Computed values

- CeEuO2Br2 in P4mm: r2SCAN+rVV10 magnetization M 0.00 Bohr magnetons per atom